DFT results

PdGeS₃ in Cmc2₁ by r2SCAN+rVV10 => first-order pressure coefficient of the electronic gap -173 meV/GPa, calculated derivative of the band gap with respect to ln V 3.93 eV, calculated direct band gap deformation potential ∂E_g,dir/∂ln V 3.71 eV, B 22.7 GPa
Ti₂Lu₂O₇ in C2/m by r²SCAN => first-order pressure coefficient of the electronic gap 4.3 meV/GPa, calculated derivative of the band gap with respect to ln V -0.58 eV, B 136 GPa
C₁₂H₇N₂O₇Pr in Cc by r2SCAN+rVV10 (remark: 4f levels left out) => first-order pressure coefficient of the electronic gap -76.8 meV/GPa, calculated derivative of the band gap with respect to ln V 2.33 eV, calculated direct band gap deformation potential ∂E_g,dir/∂ln V 2.29 eV, B 30.4 GPa
trippkeite CuAs₂O₄ by r²SCAN => first-order pressure coefficient of the electronic gap 25.4 meV/GPa, calculated derivative of the band gap with respect to ln V -0.76 eV, d ln M/d ln V 0.04, B 29.8 GPa
Na6FeS4 in P63mc by r²SCAN => first-order pressure coefficient of the electronic gap -12.2 meV/GPa, calculated derivative of the band gap with respect to ln V 0.41 eV, calculated direct band gap deformation potential ∂E_g,dir/∂ln V 0.34 eV, d ln M/d ln V 0.02, B 33.8 GPa
SnAuLa₃S₇ in P6₃ by r²SCAN => first-order pressure coefficient of the electronic gap 2.8 meV/GPa, calculated derivative of the band gap with respect to ln V -0.17 eV, calculated direct band gap deformation potential ∂E_g,dir/∂ln V -0.22 eV, B 62.0 GPa
BaRhB₂O₆ in R3̄ by r²SCAN => first-order pressure coefficient of the electronic gap -12.1 meV/GPa, calculated derivative of the band gap with respect to ln V 1.28 eV, calculated direct band gap deformation potential ∂E_g,dir/∂ln V 0.82 eV, d ln M/d ln V 0.31, B 106 GPa
AuCl in I4₁/amd by r2SCAN+rVV10 => first-order pressure coefficient of the electronic gap -266 meV/GPa, calculated derivative of the band gap with respect to ln V 6.03 eV, calculated direct band gap deformation potential ∂E_g,dir/∂ln V 6.03 eV, B 22.7 GPa
C₄H₂₀FO₄P in I4₁/a by r2SCAN+rVV10 => first-order pressure coefficient of the electronic gap 188 meV/GPa, calculated derivative of the band gap with respect to ln V -3.54 eV, calculated direct band gap deformation potential ∂E_g,dir/∂ln V -3.89 eV, B 18.9 GPa
half-Heusler FeTaSb in F4̄3m by r²SCAN => first-order pressure coefficient of the electronic gap 1.8 meV/GPa, calculated derivative of the band gap with respect to ln V -0.35 eV, calculated direct band gap deformation potential ∂E_g,dir/∂ln V -2.18 eV, B 190 GPa
InO₂H in P2₁3 by r²SCAN => first-order pressure coefficient of the electronic gap 46.6 meV/GPa, calculated derivative of the band gap with respect to ln V -7.24 eV, calculated direct band gap deformation potential ∂E_g,dir/∂ln V -6.49 eV, B 155 GPa
RbCrIO6 in C2 by r²SCAN => first-order pressure coefficient of the electronic gap -3.3 meV/GPa, calculated derivative of the band gap with respect to ln V 0.15 eV, calculated direct band gap deformation potential ∂E_g,dir/∂ln V 0.13 eV, d ln M/d ln V 0.14, B 45.5 GPa
PbFeO₄B in Pnma by r2SCAN+U => first-order pressure coefficient of the electronic gap -6.4 meV/GPa, calculated derivative of the band gap with respect to ln V 0.38 eV, calculated direct band gap deformation potential ∂E_g,dir/∂ln V 0.57 eV, d ln M/d ln V 0.03, B 59.8 GPa
Tm₂OS₂ in P2₁/c by r²SCAN (remark: 4f levels left out) => first-order pressure coefficient of the electronic gap -17.0 meV/GPa, calculated derivative of the band gap with respect to ln V 1.75 eV, calculated direct band gap deformation potential ∂E_g,dir/∂ln V 2.28 eV, B 103 GPa
SnAlAgS₄ in Imma by r²SCAN => first-order pressure coefficient of the electronic gap 24.3 meV/GPa, calculated derivative of the band gap with respect to ln V -1.90 eV, calculated direct band gap deformation potential ∂E_g,dir/∂ln V -1.86 eV, B 78.4 GPa
NH₄MnPO₄·H₂O in Pnma by r2SCAN+U+rVV10 => first-order pressure coefficient of the electronic gap 46.0 meV/GPa, calculated derivative of the band gap with respect to ln V -2.39 eV, calculated direct band gap deformation potential ∂E_g,dir/∂ln V -2.51 eV, d ln M/d ln V 0.03, B 52.0 GPa
Ga₂Sr₃Sb₄ in C2/c by r2SCAN+rVV10 => first-order pressure coefficient of the electronic gap -24.5 meV/GPa, calculated derivative of the band gap with respect to ln V 0.93 eV, calculated direct band gap deformation potential ∂E_g,dir/∂ln V 0.22 eV, B 38.2 GPa
BiInO3 in Pnma by r²SCAN => first-order pressure coefficient of the electronic gap 30.6 meV/GPa, calculated derivative of the band gap with respect to ln V -4.54 eV, calculated direct band gap deformation potential ∂E_g,dir/∂ln V -4.79 eV, B 148 GPa
VLiRb₂O₄ in Cmc2₁ by r²SCAN => first-order pressure coefficient of the electronic gap 15.7 meV/GPa, calculated derivative of the band gap with respect to ln V -0.59 eV, calculated direct band gap deformation potential ∂E_g,dir/∂ln V -0.60 eV, B 37.6 GPa
Mg6CdZnO8 in P4/mmm by r²SCAN => first-order pressure coefficient of the electronic gap 19.5 meV/GPa, calculated derivative of the band gap with respect to ln V -3.24 eV, B 166 GPa
CrInMnO₄ in Imma by r2SCAN+U => first-order pressure coefficient of the electronic gap 10.4 meV/GPa, calculated derivative of the band gap with respect to ln V -1.67 eV, calculated direct band gap deformation potential ∂E_g,dir/∂ln V -1.34 eV, d ln M/d ln V 0.17, B 162 GPa
Li2MoO3(TeO3) in P21/c by r²SCAN => first-order pressure coefficient of the electronic gap -24.3 meV/GPa, calculated derivative of the band gap with respect to ln V 1.29 eV, B 53.3 GPa
wurtzite MgO by r²SCAN => first-order pressure coefficient of the electronic gap 29.7 meV/GPa, calculated derivative of the band gap with respect to ln V -3.40 eV, calculated direct band gap deformation potential ∂E_g,dir/∂ln V -3.40 eV, B 115 GPa [measured: MgO (phase not stated): bulk modulus 163.9 GPa (single crystal, 173 K, from single-crystal elastic constants)]
MgCsI₃ in P6₃/mmc by r2SCAN+rVV10 => first-order pressure coefficient of the electronic gap -74.5 meV/GPa, calculated derivative of the band gap with respect to ln V 1.13 eV, calculated direct band gap deformation potential ∂E_g,dir/∂ln V 0.85 eV, B 15.2 GPa